First-principles data

WTi2VC4 (C2/m); PET-OMAD-S (machine-learned potential); lowest optical phonon at the zone centre (negative if imaginary) 134.5 cm⁻¹